First-principles data

Compound	Space group	System	Functional	Remark	Result
cubic NiGe	P2_13	-1% uniaxial strain along [111]	r²SCAN	doubtful: the average over energy may be far from the value at the Fermi level itself, and can even change the other way	DOS within ~0.2 eV of E_F 0.381 states/eV per atom
monoclinic PbCdSe2	C2/m	on the lattice of PbHgSe2	r²SCAN	-	calculated band gap E_g 0.5 eV
monoclinic GeWSSe3	Pm	-	PET-MAD-S 1.6 (machine-learned potential)	doubtful: it includes the strain energy of another functional's geometry	E_f -0.3 eV per atom
tetragonal Y4AlBi5	I4/m	-	BEEF-vdW	doubtful: it includes the strain energy of another functional's geometry	E_f -0.5 eV per atom
cubic NbPd7	Fm-3m	at 3 GPa	GFN1-xTB (tight binding)	-	volume 15 A^3/atom
tetragonal Co4IrRhSi2	P-4m2	-	r²SCAN	doubtful: it relaxed to a cell whose proportions differ from the given one's by over 8%	E_f -0.3 eV per atom
ScAuSe2	R-3m	-	RPA@r²SCAN	-	E_f -1.0 eV per atom
monoclinic AgVI4	C2	-	MACE-MPA-0 (machine-learned potential)	-	Debye temperature from elastic constants 68.04 K
orthorhombic CoFe5	Amm2	on the lattice of CoNi5	HSE	-	magnetization M 2.7 Bohr magnetons per atom
orthorhombic BaAg2ZnSn	Imm2	-	HSE	-	DOS within ~0.2 eV of E_F 0.296 states/eV per atom
orthorhombic Sr3Ni2O5	Cmmm	-	SevenNet-l3i5 (machine-learned potential)	doubtful: it relaxed to a cell whose proportions differ from the given one's by over 8%	volume 14 A^3/atom
monoclinic Hf3TiRh4Ge4	Pm	-	HSE	-	E_f -1.0 eV per atom